Calculated properties

When the CH2CHCH(CH2)O + O → CH2CCH(CH2)O + OH reaction with all species adsorbed on Ir(100) is calculated with harmonic transition-state theory on optB88-vdW//rev-vdW-DF2 (remark: the same calculation in rev-vdW-DF2 missed its lab check on barriers), the lg(k_f/s⁻¹) at 200 °C, site-normalised, unit coverages is 1.6, the lg(k_f/s⁻¹) at 300 °C, site-normalised, unit coverages is 3.6, the lg(k_f/s⁻¹) at 400 °C, site-normalised, unit coverages is 5.0 and the log10 k_b (s⁻¹ per site, unit coverages) at 300 °C is 2.8.
We ran harmonic transition-state theory on r2SCAN+rVV10//rev-vdW-DF2 on the reaction C2H2* → CHC* + H* on Al-terminated D023-ZrAl3(110) (remark: the same calculation in rev-vdW-DF2 missed its lab check on barriers) and found that its log10(k_1/s⁻¹), forward step, T = 200 °C is -4.8, its log10(k_1/s⁻¹), forward step, T = 300 °C is -1.6, its log10(k_1/s⁻¹), forward step, T = 400 °C is 0.7, its log10 k_b (s⁻¹ per site, unit coverages) at 300 °C is 5.6 and its log10 γ at 300 °C, γ = reaction probability per gas-surface collision is 0.0.
When the loss of one H atom from adsorbed (CH3)2NNH2 to the Rh(111) surface, leaving CH3N(CH2)NH2* and H*, at a CH2CHCH2 precoverage of 3.0 per nm² (surface cell area 1.01 nm²) is calculated with harmonic transition-state theory on r2SCAN+rVV10//rev-vdW-DF2 (remark: the same calculation in rev-vdW-DF2 missed its lab check on clean surfaces' barriers; the barrier may be too high, as the path starts above the reactants' lowest state; the layer rearranges into a higher form than its reference, and a lower one may exist; the slab's lower magnetic state isn't used; may be too fast, as any rise to the separated fragments isn't counted), the log10(k_1/s⁻¹), forward step, T = 200 °C is 4.0, the log10(k_1/s⁻¹), forward step, T = 300 °C is 5.6 and the log10(k_1/s⁻¹), forward step, T = 400 °C is 6.8.
When the elementary step MoF5* + H* ⟶ MoF4* + HF* on H-precovered Mo(110) at 10.7 H per nm² (surface cell area 1.12 nm²) is calculated with harmonic transition-state theory on rev-vdW-DF2 (remark: this method missed its lab check on clean surfaces' barriers; an adsorbed state may be short-lived; only an estimate, as no saddle converged; may be too fast, as any rise to the separated fragments isn't counted), the lg(k_f/s⁻¹) at 200 °C, site-normalised, unit coverages is -3.7, the lg(k_f/s⁻¹) at 300 °C, site-normalised, unit coverages is -0.5 and the lg(k_f/s⁻¹) at 400 °C, site-normalised, unit coverages is 1.7.